At the PBEsol level, FeB-type TiSi (space group Pnma) shows a density of electronic states g(E) within roughly 0.4 eV on either side of the Fermi level of 0.384 states/eV per atom.

At the GFN1-xTB (tight binding) level, a neutral sulfur monovacancy (site 2 of 3) in Zr2S3Se (space group P3m1, #156) (simulation box of 24 atoms) (remark: doubtful: it relaxed to a cell whose proportions differ from the given one's by over 8%) shows a density of electronic states g(E) within roughly 0.4 eV on either side of the Fermi level of 0.619 states/eV per atom.

At the PBEsol level, Ag2BC (space group P-6m2, #187) shows a density of electronic states g(E) within roughly 0.4 eV on either side of the Fermi level of 0.195 states/eV per atom.

According to rVV10, a neutral native manganese interstitial in Na2Mn2CS (space group P4mm, #99) (simulation box of 24 atoms) (remark: doubtful) has a density of electronic states g(E) within roughly 0.4 eV on either side of the Fermi level of 0.585 states/eV per atom, a spin polarization around the Fermi energy of -12.47 %, a M_tot per cell of 6.9 μB and a highest spin moment of any atom of 1.662 μB.

At the r2SCAN level, arsenic-site selenium in a sheet of In2AsBi (11.1% Se doping) shows a density of electronic states g(E) within roughly 0.4 eV on either side of the Fermi level of 0.230 states/eV per atom.

According to PBEsol, a neutral silver monovacancy in Au3Ag (space group C2/m, #12) (simulation box of 36 atoms) has a density of electronic states g(E) within roughly 0.4 eV on either side of the Fermi level of 0.295 states/eV per atom.

According to LAK, lanthanum-site calcium in LaB6 (space group Pm-3m, #221) (1-in-4 replacement) has a density of electronic states g(E) within roughly 0.4 eV on either side of the Fermi level of 0.114 states/eV per atom.

At the MS2 level, Y2ZnCu (space group Fm-3m) shows a density of electronic states g(E) within roughly 0.4 eV on either side of the Fermi level of 0.796 states/eV per atom and a formation energy referenced to the Pm-3m phases of YZn and YCu of 13.48 meV per atom.

According to rSCAN, WSiC2 (space group P3m1) has a density of electronic states g(E) within roughly 0.4 eV on either side of the Fermi level of 0.277 states/eV per atom.

At the r2SCAN+rVV10 level, a neutral As-on-Hg antisite in HgZn4As3 (space group P4/mmm) (32-atom cell) shows a density of electronic states g(E) within roughly 0.4 eV on either side of the Fermi level of 0.199 states/eV per atom.

At the PBE level, cadmium-site indium (site 2 of 2) in MgCd4O5 (space group C2/m, #12) (1-in-12 replacement) shows a density of electronic states g(E) within roughly 0.4 eV on either side of the Fermi level of 0.044 states/eV per atom.

At the PBEsol level, cobalt-site nickel in HfCoPt6 (space group P4/mmm, #123) (1-in-4 replacement) shows a density of electronic states g(E) within roughly 0.4 eV on either side of the Fermi level of 1.039 states/eV per atom, a spin polarization around the Fermi energy of -2.90 %, a M_tot per cell of 1.884 μB and a highest spin moment of any atom of 2.153 μB.